Task: estimate the TASK result for an As vacancy with added H near the interface of Al2O3 on As-terminated In0.5Ga0.5As(001) (1.1 Å into the In0.5Ga0.5As from interface 1, the upper As-terminated (001) face of In0.5Ga0.5As against Al2O3) (remark: one site in one model; one charge is only metastable; the passivant doesn't stay bonded at the defect; its depth differs with its charge; the same calculation in HSE06 missed its lab check).
Answer: energy of the +4/+2 transition level relative to the valence-band edge of In0.5Ga0.5As -1.12 eV